DFT results

- NiRhSi₂ (P4mm), cobalt atom occupying a nickel lattice site (Co_Ni), dopant: Co, 25%: DFT (r2SCAN) cell parameter a 3.159 Å, cell length c 4.953 Å, doped-site bond distance d_avg, averaged over the 10 nearest neighbours 2.553 Å, change in cell volume per atom -0.306 %
- Al₃GaP₃As (Cm), germanium atom occupying a gallium lattice site (Ge_Ga), sublattice concentration 1/4: DFT (r2SCAN) cell parameter a 12.98 Å, lattice parameter b 3.903 Å, cell length c 6.772 Å, doped-site bond distance d_avg, averaged over the 4 nearest neighbours 2.418 Å, change in cell volume per atom 0.244 %
- ordered CdSe₀.₇₅Te₀.₂₅ (Pm), phosphorus atom occupying a selenium lattice site (P_Se) (site 3 of 3), sublattice concentration 1/12: DFT (r2SCAN) cell parameter a 7.239 Å, lattice parameter b 4.346 Å, cell length c 7.655 Å, doped-site bond distance d_avg, averaged over the 4 nearest neighbours 2.501 Å, change in cell volume per atom -0.898 %
- GaTi₄C₂ (Cmcm): DFT (r2SCAN) cell parameter a 3.152 Å, lattice parameter b 10.48 Å, cell length c 11.01 Å
- Sc₂SrO₄ (Fd3̄m), cadmium atom occupying a scandium lattice site (Cd_Sc), sublattice concentration 1/8: DFT (r2SCAN) cell parameter a 9.308 Å, doped-site bond distance d_avg, averaged over the 6 nearest neighbours 2.296 Å, change in cell volume per atom 1.673 %
- Ga₄W (Im3̄m), hafnium atom occupying a tungsten lattice site (Hf_W), sublattice concentration 1/5: DFT (r2SCAN) cell parameter a 5.914 Å, doped-site bond distance d_avg, averaged over the 8 nearest neighbours 2.640 Å, change in cell volume per atom 3.601 %
- MnBaP (P4/nmm), selenium atom occupying a phosphorus lattice site (Se_P), sublattice concentration 1/8: DFT-PBEsol cell parameter a 3.783 Å, cell length c 10.16 Å, doped-site bond distance d_avg, averaged over the 4 nearest neighbours 2.373 Å, change in cell volume per atom 0.672 %
- HfSc₃C₂Sb₂ (P3m1): DFT (r2SCAN) cell parameter a 3.418 Å, cell length c 14.07 Å
- ZnSc₂O₄ (Fd3̄m), indium atom occupying a scandium lattice site (In_Sc), sublattice concentration 1/8: DFT (r2SCAN) cell parameter a 8.752 Å, doped-site bond distance d_avg, averaged over the 6 nearest neighbours 2.171 Å, change in cell volume per atom 0.874 %
- VNbS₅ (P2₁/m), tantalum atom occupying a vanadium lattice site (Ta_V), sublattice concentration 1/4: r2SCAN+D3(BJ) cell parameter a 8.792 Å, lattice parameter b 3.367 Å, cell length c 9.956 Å
- ordered Cs₀.₆Li₀.₄Br (Imm2): hybrid DFT (HSE06) cell parameter a 4.418 Å, lattice parameter b 25.45 Å, cell length c 6.225 Å
- Ni₄CoFe₁₁ (C2/m): DFT (r2SCAN) cell parameter a 9.434 Å, lattice parameter b 8.027 Å, cell length c 6.193 Å
- MAX-phase GaTi₂C, bismuth atom occupying a titanium lattice site (Bi_Ti), sublattice concentration 1/16: DFT (r2SCAN) cell parameter a 3.091 Å, cell length c 13.57 Å, doped-site bond distance d_avg, averaged over the 3 nearest neighbours 2.605 Å, change in cell volume per atom 3.111 %
- CaSb3 (C2/m): DFT (r2SCAN) cell parameter a 9.783 Å, lattice parameter b 8.468 Å, cell length c 6.377 Å
- B₃N₂P (C222), sulfur atom occupying a nitrogen lattice site (S_N) (site 3 of 3), sublattice concentration 1/8: DFT (r2SCAN) cell parameter a 4.046 Å, lattice parameter b 12.07 Å, cell length c 4.043 Å, doped-site bond distance d_avg, averaged over the 4 nearest neighbours 1.893 Å, change in cell volume per atom 6.162 %
- ZnAg₂SiO₄ (Pc), indium atom occupying a zinc lattice site (In_Zn), sublattice concentration 1/4: DFT (r2SCAN) cell parameter a 5.509 Å, lattice parameter b 5.525 Å, cell length c 8.859 Å, doped-site bond distance d_avg, averaged over the 4 nearest neighbours 2.059 Å, change in cell volume per atom 2.842 %
- Ga₃Ag₃Mg (R3̄): DFT (r2SCAN) cell parameter a 7.705 Å, cell length c 15.61 Å, ρ_calc 6.915 g/cm3, mean nearest-neighbor separation 2.581 Å, smallest interatomic separation 2.553 Å
- rock-salt BaO (Fm-3m), Ce substituting for Ba, 12.5% Ce: DFT-PBEsol cell parameter a 5.401 Å, doped-site bond distance d_avg, averaged over the 6 nearest neighbours 2.423 Å, change in cell volume per atom -4.747 %
- PtRu₃W₂ (P1): DFT (r2SCAN) cell parameter a 2.732 Å, lattice parameter b 4.762 Å, cell length c 7.289 Å, ρ_calc 16.38 g/cm3, mean nearest-neighbor separation 2.665 Å, average distance between Pt and its 12 nearest neighbours 2.773 Å
- Sr₂TeH₂ (I4/mmm): DFT (r2SCAN) cell parameter a 4.170 Å, cell length c 13.02 Å, ρ_calc 4.470 g/cm3, mean nearest-neighbor separation 2.691 Å, smallest interatomic separation 2.487 Å
- CuGa5 (I4/mcm), Ni substituting for Cu, 1 in 4: DFT (r2SCAN) cell parameter a 6.344 Å, cell length c 9.808 Å, doped-site bond distance d_avg, averaged over the 10 nearest neighbours 2.568 Å, change in cell volume per atom -1.397 %
- HgMg₂S₃ (Fdd2), indium atom occupying a mercury lattice site (In_Hg), sublattice concentration 1/4: DFT (r2SCAN) cell parameter a 8.155 Å, lattice parameter b 24.44 Å, cell length c 11.57 Å, doped-site bond distance d_avg, averaged over the 4 nearest neighbours 2.591 Å, change in cell volume per atom 1.409 %
- In7P4AsSb2 (Cm), Te substituting for P (site 2 of 4), 1 in 12: DFT (r2SCAN) cell parameter a 18.92 Å, lattice parameter b 4.373 Å, cell length c 10.67 Å, doped-site bond distance d_avg, averaged over the 4 nearest neighbours 2.915 Å, change in cell volume per atom 2.509 %
- orthorhombic Sb2Se3 (Pnma): rev-vdW-DF2 cell parameter a 11.90 Å, lattice parameter b 4.021 Å, cell length c 11.44 Å, ρ_calc 5.832 g/cm3, mean nearest-neighbor separation 2.702 Å, mean interlayer spacing ⟨d⟩ 5.949 Å; vs measured: a = 11.68 Å (300 K, on the paper's own axes), density 5.81 g/cm³ (orthorhombic)
- Ruddlesden–Popper Ti₃Sr₄O₁₀: DFT (r2SCAN) cell parameter a 3.905 Å, cell length c 28.14 Å; vs measured: a = 3.9, c = 28.1 Å (Ruddlesden-Popper)
- InCu₄Au (F4̄3m): DFT (r2SCAN) cell parameter a 6.962 Å
- Hg₂Cd₄S₅Se (P3m1), aluminum atom occupying a mercury lattice site (Al_Hg) (next to 1 S and 3 Se), sublattice concentration 1/6: DFT (r2SCAN) cell parameter a 4.212 Å, cell length c 20.41 Å, doped-site bond distance d_avg, averaged over the 4 nearest neighbours 2.373 Å, change in cell volume per atom -0.487 %
- Al₃Mn (I4/mmm), gallium atom occupying an aluminum lattice site (Ga_Al) (site 1 of 2), sublattice concentration 1/27: DFT-PBEsol cell parameter a 3.746 Å, cell length c 7.839 Å, doped-site bond distance d_avg, averaged over the 12 nearest neighbours 2.692 Å, change in cell volume per atom -0.055 %
- TlOsOCl₄ (C2/m): r2SCAN+rVV10 cell parameter a 11.85 Å, lattice parameter b 3.682 Å, cell length c 7.299 Å, ρ_calc 6.091 g/cm3, mean nearest-neighbor separation 2.310 Å, angle between the a and c axes of the conventional cell 108.9 deg
- In2Ga2S5Se (C2): hybrid DFT (HSE06) cell parameter a 11.17 Å, lattice parameter b 6.426 Å, cell length c 6.900 Å, ρ_calc 4.892 g/cm3, mean nearest-neighbor separation 2.478 Å, angle between the a and c axes of the conventional cell 123.5 deg
- Pd₁₃Te₃ (Fd3̄m), selenium atom occupying a tellurium lattice site (Se_Te) (site 1 of 2), sublattice concentration 1/6: DFT (r2SCAN) cell parameter a 12.75 Å, doped-site bond distance d_avg, averaged over the 8 nearest neighbours 2.607 Å, change in cell volume per atom -0.777 %
- Zr₂Si (I4/mcm), aluminum atom occupying a zirconium lattice site (Al_Zr), sublattice concentration 1/16: DFT (r2SCAN) cell parameter a 6.616 Å, cell length c 5.261 Å, doped-site bond distance d_avg, averaged over the 15 nearest neighbours 3.208 Å, change in cell volume per atom -1.063 %